Calculated properties

Within r²SCAN+rVV10, Rb6Cl5F (space group C2/m, #12) is found to have a Rb 4p electron count per atom (filled states) of 6.0, an occupied Rb 4p band centre relative to the VBM of -8.20 eV, a Cl 3p electron count per atom (filled states) of 5.8, an occupied Cl 3p band centre relative to the VBM of -0.37 eV, a F 2p electron count per atom (filled states) of 5.8 and an occupied F 2p band centre relative to the VBM of -0.77 eV. Within r²SCAN, MnRuP (space group Amm2, #38) is found to have a Mn 3d electron count per atom (filled states) of 5.8, an occupied Mn 3d band centre relative to EF of -2.77 eV, a Ru 4d electron count per atom (filled states) of 7.3, an occupied Ru 4d band centre relative to EF of -2.87 eV, a P 3p electron count per atom (filled states) of 3.6 and an occupied P 3p band centre relative to EF of -5.63 eV.